Simulation summary

Task: estimate the r²SCAN result for Bi₂LuO₄Br (P4/mmm, no. 123) (at a temperature of 600 K).
Answer: lattice thermal conductivity along the a axis 4.0 W/m·K, κ_L along b 4.0 W/m·K and lattice thermal conductivity along the c axis 0.74 W/m·K

Task: estimate the r²SCAN result for SrLiBO₃ (P2₁/c, no. 14) (at a temperature of 300 K).
Answer: lattice thermal conductivity 3.3 W/m·K, κ_lat without phonon-isotope scattering 3.3 W/m·K, lattice thermal conductivity at a grain size of 100 nm 2.5 W/m·K, lattice thermal diffusivity 1.4 mm²/s, volumetric heat capacity at constant volume 2.41 MJ/(m³ K) and anharmonic phonon line width in % of frequency (heat-capacity-weighted average) 3.1